elemental silicon (Si), C_{i}-S_{Si} complex, charge +1, spin 1/2, about Cs symmetry, nucleus: Si with 4 Si at 2.35 to 2.36 Å, 3.37 Å from the atom with the most spin, mean of 2 alike / HSE (remark: the isotropic part lacks core polarization) / A_iso(²⁹Si): -23.5 MHz / anisotropic ²⁹Si hyperfine constant b (A∥ = a + 2b): -5.07 MHz